{"compound": "L21 Co2GeTi(110) surface", "system": "8.2 Å thick", "method": "DFT-PBEsol", "surface energy [J/m2]": 1.94}
{"compound": "Ti3Cu2", "space_group": "I4/mmm", "system": "(110) surface, 8.7 Å film", "method": "EAM (force field)", "surface energy [J/m2]": 1.47}
{"compound": "rhombohedral intermetallic MgNi2In4(10-11) surface", "space_group": "R-3m, No. 166", "system": "7.4 Å thick", "method": "DFT-HSE06", "remark": "doubtful: it includes the strain energy of another functional's geometry", "surface energy [J/m2]": 0.85}
{"compound": "orthorhombic niobium vanadium molybdenum boride NbVMo2B4(010) surface", "space_group": "Amm2, No. 38", "system": "7.9 Å thick", "method": "r2SCAN+SOC", "remark": "doubtful: it includes the strain energy of another functional's geometry", "surface energy [J/m2]": 4.09}
{"compound": "monoclinic scandium indium telluride Sc3In2Te6(110) surface", "space_group": "C2/m, No. 12", "system": "17.8 Å thick", "method": "SevenNet-l3i5 (machine-learned potential)", "surface energy [J/m2]": 0.30}
{"compound": "monoclinic ordered TiW0.5Mo0.5C2(010) surface", "space_group": "C2/m, No. 12", "system": "7.6 Å thick", "method": "SevenNet-l3i5 (machine-learned potential)", "surface energy [J/m2]": 2.96}
{"compound": "Li2O", "space_group": "Fm-3m", "system": "(311) surface, 13.8 Å film", "method": "DFT-r2SCAN", "surface energy [J/m2]": 1.66}
{"compound": "SiN2", "space_group": "Pa-3", "system": "(110) surface, 6.3 Å film", "method": "BEEF-vdW", "remark": "doubtful: it includes the strain energy of another functional's geometry", "surface energy [J/m2]": 4.32}
{"compound": "tetragonal lanthanum oxide La2O(110) surface", "space_group": "P4/mmm, No. 123", "system": "10.2 Å thick", "method": "MACE-MPA-0 (machine-learned potential)", "surface energy [J/m2]": 0.76}
{"compound": "Ba2AgCu", "space_group": "P21/m", "system": "(010) surface, 4.6 Å film", "method": "DFT (LDA)", "remark": "doubtful: it includes the strain energy of another functional's geometry", "surface energy [J/m2]": 0.78}
{"compound": "tetragonal CHf2N(001) surface", "space_group": "I4_1/amd, No. 141", "system": "9.1 Å thick", "method": "DFT-r2SCAN", "surface energy [J/m2]": 1.73}
{"compound": "IrPtGe2", "space_group": "P21/m", "system": "(010) surface, 7.4 Å film", "method": "DFT-HSE06", "remark": "doubtful: it includes the strain energy of another functional's geometry", "surface energy [J/m2]": 1.74}